First-principles data

At the HSE level, an added C atom (bonded to 1 O at 1.22 Å and 2 Si at 1.88 to 1.92 Å; 4.7 Å into the amorphous SiO2 from the interface) at interstitial C (charge 0; 4.7 Å into the amorphous SiO2 from the interface) in a stack of heterostructure of SiO₂ on 4H-SiC with (112̄0) substrate orientation (remark: one small model of the interface) shows a net charge on C from ground-state IAO population analysis of -0.22 e.